At the MGGAC level, V substituting for Cr in CrF5 in Pbcm (1 in 4) shows a total magnetic moment per cell of 2.989 μ_B and a largest single-site spin moment (m_max) of 1.023 μ_B.
At the revTPSS level, neutral antisite Ag on the Sn sublattice (Ag_Sn) (site 1 of 2) in orthorhombic Sn4AgRu in Fmmm (pure-element reservoirs, 24-atom supercell) (remark: doubtful: it includes the strain energy of another functional's geometry) shows an energy of formation of 1.14 eV.
At the HISS level, Sb substituting for Pd (site 2 of 2) in Pd2Al in Pnma (1 in 16) shows a density of states N(E) averaged over approximately EF ± 0.4 eV of 0.177 states/eV per atom.
At the OFR2 level, a substitutional Sb impurity at the P site (Sb_P) (4-fold site) in orthorhombic MoP2 in Cmc21 (1 of 24 replaced) (remark: doubtful: it includes the strain energy of another functional's geometry) shows a substitution energy E_sub of 1.54 eV.
According to DFT-PBEsol, a substitutional Bi impurity at the Ga site (Bi_Ga) in tetragonal Ga2Se2Te in I41md (1 of 16 replaced) has a substitution energy E_sub of 1.43 eV.
According to DFT-PBEsol, the (010) surface of Pb3CdSeTe3 in Cm (8.8 Å film) has an IP of 4.68 eV.
According to DFT-r2SCAN, a (010)-oriented surface of monoclinic AuScBaS3 in P21/m (film thickness 7.8 Å) has a calculated energy band gap of 2.34 eV.
According to DFT-HSE06, the (010) surface of Mo3Ag in Cmmm (4.3 Å film) (remark: doubtful: it includes the strain energy of another functional's geometry) has a surface energy per unit area of 2.05 J m-2.